Computed values

At the hybrid DFT (HSE06) level, an O vacancy near the interface of nitrided SiO2 on the polar faces of 4H-SiC (2.3 Å into the amorphous SiO2 from interface 2, the C face, (000-1), of 4H-SiC against nitrided SiO2, at a site bonded to 2 Si) (remark: one site in one model; not converged with the cell's size; this method missed its lab check) shows an Et − Ev (+2/0), 4H-SiC of 1.06 eV, a +2/0 transition level below the CBM of 4H-SiC of 2.08 eV, a thermodynamic transition level ε(+2/0) relative to the valence band maximum of amorphous SiO2 of 3.35 eV and a conduction band minimum of amorphous SiO2 minus the (+2/0) charge transition level of 4.13 eV.